DFT results

Task: estimate the rev-vdW-DF2 result for CO on the Si-terminated tetragonal WSi2(112) surface at an initial O coverage of 12.9 atoms/nm² (simulation cell of 1.24 nm² in the surface plane) (remark: the surface itself rearranges; may include a further rebuilding of the surface).
Answer: shortest bond from adsorbate C to surface W 1.99 Å, shortest bond from adsorbate C to surface Si 2.28 Å and C-O bond length within the adsorbate 1.18 Å